Calculated properties

Cd2ZnS3 (Imm2) by PBE -> calculated lowest direct band-gap energy E_dir 1.230 eV